| Compound | Method | Shortest bond from adsorbate C to surface Al [Å] | Longest C-C bond length within the adsorbate [Å] | C-H bond length within the adsorbate [Å] |
|---|---|---|---|---|
| CH3CCHC adsorbed on Al-terminated Ni2Al3(10-11) | rev-vdW-DF2 | 1.98 | 1.50 | 1.10 |